We ran GGA-PBEsol on CFTSe [Fmm2] and found that its electronic density of states near the Fermi level (within about 0.4 eV) is 0.421 states/eV per atom and its max. atomic spin moment ms is 3.052 μB.
We ran GFN1-xTB (tight binding) on 4H-silicon carbide (+2.4% [11-20]/[1-100] shear strain) and found that its strain energy is 2.778 meV atom⁻¹ and its shearing stress (τ) is 3.283 GPa.